Simulation summary

compound & case & functional & remark & result \\
\hline
amorphous multicomponent oxide with In, Ga and Zn cations in a mole ratio of 5:1:6 & O atom (of a hydroxyl; neighbours Zn at 2.10 Å (which has 4 O), In at 2.28 Å (5 O), In at 2.36 Å (6 O); H at 0.998 Å; 1.0 Å from the defect) at interstitial H (charge +1; as a hydroxyl; nearest metals Zn at 2.5 Å, In at 2.6 Å, In at 2.7 Å, In at 3.1 Å and Ga at 3.2 Å) & LAK on r2SCAN geometries & such values missed their lab check; a learned potential made the glass & ¹⁷O QCC (C_Q) -4.24 MHz; ηQ 0.46 \\
a-InGaZnO4 (cooling rate 270 K/ps) & O atom (bonded to 2 In and 1 Zn; 2.84 Å from the defect) at an O vacancy (charge +2; the missing O was bonded to 1 In, 2 Ga and 1 Zn; nearest metals Ga at 2.1 Å, In at 2.2 Å, Ga at 2.3 Å, Zn at 2.4 Å and Ga at 3.6 Å) & HSE06 on r2SCAN geometries & such values missed their lab check; a learned potential made the glass & ¹⁷O QCC (C_Q) 5.64 MHz \\